Computed values

Compound, Space group, System, Functional, Surface energy γ [J/m2]
Hf₂Pt₃, "I4/mmm, No. 139", (112) surface, r²SCAN, 1.83
Cd₂ZnSe₂S, "Cmc2₁, No. 36", (010) surface, r²SCAN, 0.37
TiGeO₄, "Cmmm, No. 65", (310) surface, r2SCAN+rVV10, 1.38
Nb₃Se₄, "P6₃/m, No. 176", (112̄0) surface, r²SCAN, 0.73
InNb3O9, P21/c, (001) surface, r2SCAN+rVV10, 1.14
Sn₃Te₂Se, "Pnma, No. 62", (310) surface, r2SCAN+rVV10, 0.36
Zn₂GeO₄, "Pnma, No. 62", (100) surface, r²SCAN, 0.93
WNi6Al, P4/mmm, "(112) surface, no spin", r²SCAN, 2.25